Simulation summary

formula; space group; functional; K-site bond length averaged over the 7 nearest neighbours [angstrom]
ordered K0.4Na0.6Br; C2/m, monoclinic; r2SCAN meta-GGA; 3.381
K2PbBr4; C2/m; HSE06 hybrid DFT; 3.430